DFT results

hydroxylated (-111) surface of monoclinic ZrO2 with 4.5 bridging OH groups per nm², surface O atom (bonded to Zr, and to Zr of the adsorbate; accepting an H bond from O; 0.3 Å above the adsorbate-free surface's top heavy atom) beside the adsorbed product of the step O-Zr(C5H5)(NMe2)2* + O3 → O-Zr(C5H5)(NMe2)(NMeCH2-OOOH)* (earlier: ZrCp(NMe2)3 binds at O-H and loses NMe2 as HNMe2), adsorption density 0.75 nm⁻² / r²SCAN+rVV10 (remark: the product may have lower forms) / length of the O–Zr bond 2.03 angstrom / interatomic distance of the O-Zr bond (substrate to adsorbate) 1.93 angstrom / H···acceptor distance of the hydrogen bond accepted from O 2.10 angstrom